First-principles data

MACE-MPA-0 (machine-learned potential) predicts that Zr2NbCo2 in Immm, #71 has a cell volume per atom of 17.1 Å3/atom.